{"compound": "AsGa2In5Sb6", "space_group": "Cm, No. 8", "method": "PET-OMat-S (machine-learned potential)", "Hill shear modulus [GPa]": 21.12, "E_VRH [GPa]": 53.66, "ν_H": 0.270, "empirically estimated Vickers hardness [GPa]": 3.189}
{"compound": "AlB2-type tantalum diboride", "space_group": "P6/mmm, No. 191", "system": "Hf-on-Ta substitution, substitution level 1/8", "method": "DFT (PBEsol)", "DOS near E_F (about ±0.4 eV) [states/eV per atom]": 0.300}
{"compound": "Zr5P2S4", "space_group": "R-3m", "method": "r2SCAN+D3(BJ)-ATM", "DOS near E_F (about ±0.4 eV) [states/eV per atom]": 0.351}
{"compound": "corundum-type indium oxide", "space_group": "R-3c, No. 167", "system": "Cu-on-In substitution, x_Cu = 25%", "experiment": "undoped In2O3 (corundum (α), R-3c): optical gap = 3.7 eV", "method": "hybrid DFT (HSE06)", "theoretical widest band gap in the vicinity of the Fermi level [eV]": 2.260, "theoretical energy of the lowest unoccupied state relative to the highest occupied state [eV]": 2.260, "total spin magnetic moment of the cell [Bohr magnetons]": 2, "maximum site-projected spin moment [Bohr magnetons]": 1.096}